Calculated properties

α-Al2O3 in R-3c, Ge on Al's site next to interstitial O, charge -3, atom: Al with 7 O at 1.83 to 2.35 Å, 1.9 Å from the defect
functional: HSE06 ΔSCF on r²SCAN geometries
remark: such values missed their lab check, which had only other elements
Al 2p core-level shift (CLS) referenced to the ideal bulk crystal: -0.83 eV

wurtzite AlN in P63mc, interstitial Al, charge +3, atom: Al with 5 N at 1.82 to 2.15 Å and 5 Al at 2.39 to 2.50 Å, part of the defect
functional: r²SCAN ΔSCF
remark: such values missed their lab check, which had only other elements
Al 2p core-level shift (CLS) referenced to the ideal bulk crystal: 2.87 eV
initial-state contribution to the Al 2p core-level shift relative to the perfect crystal: 3.15 eV
screening contribution to the Al 2p binding-energy shift with respect to the pristine crystal: -0.28 eV

Al2O3 on Al0.25Ga0.75N(0001), Al atom (bonded to 3 N at 1.81 to 1.82 Å; 2.4 Å from the defect's centre; 5.9 Å into the Al0.25Ga0.75N from the interface at the Ga face (0001) of Al0.25Ga0.75N) at an N vacancy (charge +3; 6.1 Å into the Al0.25Ga0.75N from the interface at the N face (000-1) of Al0.25Ga0.75N) in a stack
functional: PBEsol ΔSCF on HSE06 geometries
remark: atoms' shifts narrowly missed their lab check; one small model of the interface; the glass has partly ordered; the frozen core made Al's shifts 12% off in test molecules
Al 2p XPS peak shift towards higher binding energy from the mean peak position inside defect-free Al0.25Ga0.75N: 1.68 eV
initial-state component of the Al 2p binding-energy shift, referenced to the average peak position inside the pristine Al0.25Ga0.75N: 1.76 eV
Al 2p final-state shift vs. the average peak position in the interior of the pristine Al0.25Ga0.75N: -0.08 eV